Simulation summary

CaO6SrTi2 in I-42m, No. 121, biaxially strained by -1.6% in the (001) plane by DFT (PBEsol) -> atomic volume 11.2 A^3/atom
Au10CdSn in C2, No. 5, biaxially strained by -0.75% in the (001) plane by SevenNet-l3i5 (machine-learned potential) -> atomic volume 18.8 A^3/atom
SSeZr in R3m, No. 160 by DFT (PBE) (remark: doubtful: differences from other cells or methods may come from unequal k-meshes, smearings or other settings) -> single-crystal elastic constant C44 21.27 GPa
WC-type NbN in P-6m2, +2.4% biaxial strain in the (10-10) plane by PET-OMat-S (machine-learned potential) -> ΔE vs. the undeformed cell 27.15 meV/atom, mean in-plane stress (negative in compression) 15.49 GPa